r2SCAN predicts that a neutral Co vacancy (site 2 of 3) in FeCo5Ni12 in Cmmm (36-atom cell) has a density of states within about 0.4 eV of the Fermi level of 0.923 states/eV per atom, a spin polarisation near the Fermi level of -70.47 %, a net spin moment of the cell of 39.4 μB and a largest spin moment on one atom of 3.085 μB. HSE12 predicts that rutile VO₂ has a density of states within about 0.4 eV of the Fermi level of 0.003 states/eV per atom and a largest spin moment on one atom of 0.882 μB. r2SCAN gives a neutral native Rb interstitial (Rbᵢ) in Ag1 F6 Pd1 Rb2 in I4/mmm (30 atoms per supercell) a density of states within about 0.4 eV of the Fermi level of 0.205 states/eV per atom. SCAN+rVV10 predicts that In1 Mg3 Rh3 in R3̄m has a density of states within about 0.4 eV of the Fermi level of 0.291 states/eV per atom. HSE06 predicts that a neutral Ga vacancy defect (Vac(Ga)) (5-fold site) in Al4 Ba1 Ga3 in P4/mmm (32 atoms per supercell) has a density of states within about 0.4 eV of the Fermi level of 0.238 states/eV per atom. LDA gives Al1 Mn2 Zn1 in P4/mmm a density of states within about 0.4 eV of the Fermi level of 0.749 states/eV per atom, a spin polarisation near the Fermi level of -26.05 % and a largest spin moment on one atom of 2.539 μB. vdW-DF-C09 predicts that LaAuCu4 in F-43m has a density of states within about 0.4 eV of the Fermi level of 0.452 states/eV per atom. HSE06 gives a neutral W vacancy (site 1 of 2) in W2Ir3Co3 in P-6m2 (24-atom cell) a density of states within about 0.4 eV of the Fermi level of 0.341 states/eV per atom, a spin polarisation near the Fermi level of -1.15 %, a net spin moment of the cell of 16.82 μB and a largest spin moment on one atom of 2.012 μB. r²SCAN+SOC gives Ga substituting for Si in Y2RuFeSi2 in P-4m2 (1 in 8) a density of states within about 0.4 eV of the Fermi level of 0.701 states/eV per atom. r²SCAN-L predicts that a substitutional Pt impurity at the Pd site (Pt(Pd)) (next to 4 Cu, 5 Pd and 3 Y) in Cu5 Pd5 Y2 in Pmmm (1/10 substitution) has a density of states within about 0.4 eV of the Fermi level of 0.331 states/eV per atom. r2SCAN gives Ni35 Si1 in P6̄m2 a density of states within about 0.4 eV of the Fermi level of 1.381 states/eV per atom, a spin polarisation near the Fermi level of -75.12 % and a largest spin moment on one atom of 0.702 μB. r2SCAN gives a substitutional Bi impurity at the Sc site (Bi(Sc)) in CrB-type ScSi in Cmcm (7.14% Bi doping) a density of states within about 0.4 eV of the Fermi level of 0.482 states/eV per atom. r2SCAN predicts that Al1 Ga3 Pd2 Pt2 Zr4 in Imm2 has a density of states within about 0.4 eV of the Fermi level of 0.598 states/eV per atom and an energy of mixing from Zr2PtPdGa2 and Zr2PtPdAl2 in the P-6m2 structure of -5.889 meV/atom. r2SCAN gives Mo1 Ru1 Ta1 V1 in P4mm (remark: doubtful: the average over energy may be far from the value at the Fermi level itself, and can even change the other way) a density of states within about 0.4 eV of the Fermi level of 0.531 states/eV per atom. BLYP predicts that Au substituting for In in rock-salt InP in Fm-3m (1 in 27) (remark: doubtful) has a density of states within about 0.4 eV of the Fermi level of 0.452 states/eV per atom. PBEsol predicts that Cd substituting for Al in YAlGe in I4/mmm (1 in 10) has a density of states within about 0.4 eV of the Fermi level of 0.399 states/eV per atom.